Computed values

Calculations on monoclinic AgHgPTe₄ (#7) with PBEsol+D3(BJ) yield a hole effective mass mh* harmonically averaged over directions of 0.149 m0.
Calculations on tetragonal Na₂ScBO₄ (#82) with r2SCAN yield a hole effective mass mh* harmonically averaged over directions of 4.843 m0.
Calculations on CaCdPH (R-3m) with PBEsol yield a hole effective mass mh* harmonically averaged over directions of 0.297 m0, a Hill-averaged shear modulus GH of 38.79 GPa, a modulus of elasticity (Hill average) of 94.62 GPa, a C11 of 120.2 GPa and a C12 of 40.29 GPa.
With r2SCAN+D3(BJ), we obtain for B4Se4ClF3 (Amm2) a hole effective mass mh* harmonically averaged over directions of 0.797 m0, a frequency of the highest optical mode at Γ in the computed cell of 1363 cm^-1 and an energy of mixing ΔE_mix (reference states: BSeF and BSeCl, both in space group Amm2) of 4.089 meV atom⁻¹.
Calculations on monoclinic In₂HfCl₂Br₄ (#12) with MVS yield a hole effective mass mh* harmonically averaged over directions of 0.656 m0.
Calculations on chalcopyrite ZnSiN₂ with PBEsol yield a hole effective mass mh* harmonically averaged over directions of 1.183 m0, a Hill-averaged shear modulus GH of 120.3 GPa, a modulus of elasticity (Hill average) of 303.4 GPa, a C11 of 314.4 GPa and a C12 of 148.9 GPa.
Calculations on Cs5AuO2Te (P4/mmm) with LAK (remark: doubtful) yield a hole effective mass mh* harmonically averaged over directions of 1.968 m0.
With PBEsol, we obtain for CsRb3Br8 (Cm) (remark: doubtful) a hole effective mass mh* harmonically averaged over directions of 0.581 m0.